DFT results

Task: estimate the DFT-PBEsol result for rhombohedral yttrium scandium sulfide (YScS2) (#166).
Answer: bulk elastic modulus 106 GPa

Q: What does DFT-r2SCAN give for monoclinic cobalt palladium arsenide (CoPdAs4) (#14)?
A: The ρ_ph(300 K) along the best-conducting direction (r2SCAN) is 62.83 μΩ·cm, the resistivity anisotropy ρ_max/ρ_min (r2SCAN) is 1.52, the r2SCAN electron-phonon resistivity at 77 K in the Ziman approximation is 11.46 μΩ·cm, the phonon-limited temperature coefficient of resistivity α (300 K) is 0.364 % per K, the Drude relaxation time at 300 K (r2SCAN) is 7.0 fs and the ħω_p (r²SCAN) is 3.06 eV.

Task: estimate the DFT-r2SCAN result for monoclinic titanium niobium carbide (Ti3NbC) (#12).
Answer: r2SCAN electron-phonon resistivity at 300 K in the lowest-resistivity direction, including any SOC correction 102.33 μΩ·cm

Task: estimate the DFT-r2SCAN result for tetragonal palladium silver arsenide (Pd5AgAs) (#123).
Answer: volume 15.9 Å^3/atom

Task: estimate the DFT-r2SCAN result for Ti2Nb5 (I4/mmm).
Answer: ΔH_f 0.03 eV/atom

Task: estimate the DFT-r2SCAN result for the (10-1) face of monoclinic zirconium nitride (Zr4N) (#10).
Answer: surface energy σ 1.98 J m-2

Task: estimate the r²SCAN, harmonic result for trigonal manganese cobalt germanide (MnCo3Ge2) (#164).
Answer: max. phonon freq. (r2SCAN) 306 1/cm, lowest r2SCAN vibrational frequency among modes that double the unit cell (negative for an imaginary mode) 42 1/cm, ratio of the frequencies just above and just below the lowest phonon gap in r2SCAN (1 for a gapless spectrum) 1.04 and volumetric heat capacity at 298 K in the harmonic approximation (r2SCAN) 3.25 MJ/(m³·K)

Q: What does r²SCANh give for tetragonal MgHgGe2P4 (#82)?
A: The calculated smallest valence-to-conduction band separation at the same k-point is 1.87 eV, the calculated band gap with SOC is 1.86 eV, the density is 4.66 g/cc and the energy relative to competing phases is 35 meV per atom.